Computed values

[PBEsol+SOC] PbSnCdSe3 [I4mm], on the lattice of PbSnZnSe3: electronic density of states near the Fermi level (within about 0.2 eV) = 0.085 states/eV per atom
[SOGGA11] Cu₄ZnAl [P-1]: electronic density of states near the Fermi level (within about 0.2 eV) = 0.271 states/eV per atom
[r2SCAN meta-GGA] BaZnS₂O₈ [P-3]: calculated E_gap = 6.09 eV
[r2SCAN+D3(BJ)] TaPCl [Cm], -2% biaxial strain parallel to (001): electronic density of states near the Fermi level (within about 0.2 eV) = 0.328 states/eV per atom, strain-induced change in total energy = 7.218 meV/atom, avg. in-plane stress (+ = tension) = -2.659 GPa
[DFT (PBEsol)] In₃GaAl₂As₆ [Cm], +2.4% biaxial strain parallel to (001): strong optical absorption onset E_onset at 10 μm⁻¹ = 1.605 eV, R(589 nm) = 42.95 %, RI at 589 nm = 4.123, 589 nm extinction coefficient = 1.631, RI at 193 nm = 0.948, 193 nm extinction coefficient = 2.365
[vdW-DF2] PtCuGaMg [F-43m]: electronic density of states near the Fermi level (within about 0.2 eV) = 0.294 states/eV per atom, Fermi-surface average of vF = 10.89 10⁵ m/s
[rVV10] TaCoTe5 [Cmcm]: V/N = 27.2 A^3/atom
[r2SCAN+rVV10] La₃PdNi₂ [P4/mmm]: V/N = 22.5 A^3/atom
[HSE06 hybrid DFT] Co₄Ga₃Pb [R-3m]: calculated E_gap = 0.00 eV
[SevenNet-0 (machine-learned potential)] Pt₈Al [I4/mmm]: V/N = 15.5 A^3/atom
[MACE-MPA-0 (machine-learned potential)] CuAl5 [P-3m1]: elastic stiffness constant C44 = 30.96 GPa, ν (Hill average) = 0.352, longitudinal wave velocity of the polycrystalline aggregate = 5.935 km s⁻¹, speed of sound (shear waves, polycrystal) = 2.837 km s⁻¹, ΘD (elastic) = 380.1 K
[r2SCAN meta-GGA] tricopper antimonide [P6₃/mmc]: theoretical density = 8.873 g/cm3, nearest-neighbor distance averaged over all atoms = 2.614 Å, a-axis lattice constant = 5.668 Å, unit cell dimension c = 4.203 Å, mean distance d_avg of the 12 nearest atoms from the Sb site = 2.800 Å
[rev-vdW-DF2] AgAuS [Ima2]: V/N = 22.6 A^3/atom
[PBE0] KHBr₂ [I4/mcm]: calculated E_gap = 6.16 eV
[DFT (PBEsol)] LaNiO₂ [P4/mmm], +1.6% [001] uniaxial strain: electronic density of states near the Fermi level (within about 0.2 eV) = 0.317 states/eV per atom, Fermi-surface average of vF = 4.889 10⁵ m/s, spin polarisation near the Fermi level = -9.85 %, maximum site-projected spin moment = 0.135 μ_B
[DFT (PBEsol)] Sr₂IrZn [P2₁/m]: electronic density of states near the Fermi level (within about 0.2 eV) = 0.396 states/eV per atom
[HSE06 hybrid DFT] Sr₂Zn₇Al [P-4m2]: ΔHf = -0.20 eV atom⁻¹
[DFT (PBEsol)] AgCuAuI₂Br₂ [C2]: electronic density of states near the Fermi level (within about 0.4 eV) = 0.737 states/eV per atom
[r2SCAN meta-GGA] Ru2PtPdNi4 [Pmm2]: a-axis lattice constant = 3.682 Å, lattice constant b = 3.745 Å, unit cell dimension c = 7.256 Å, theoretical density = 12.26 g/cm3, nearest-neighbor distance averaged over all atoms = 2.536 Å, smallest first-neighbour distance of nickel = 2.483 Å
[MACE-MPA-0+D3(BJ) (machine-learned potential)] SrZnTi₂N₄ [P4mm]: ΔHf = -1.07 eV atom⁻¹
[SevenNet-l3i5 (machine-learned potential)] Sc₄As₃S [Cmmm] (remark: without LO-TO splitting): highest Γ-point phonon frequency = 239 cm-1
[DFT (PBEsol)] CoPtNi₂Si₅ [Imm2]: ΔHf = -0.45 eV atom⁻¹
[DFT (PBEsol)] MnFe₃N₄ [Amm2]: V/N = 9.2 A^3/atom
[rev-vdW-DF2] Nb2Sn3S6Se4 [P3m1]: ΔHf = -0.63 eV atom⁻¹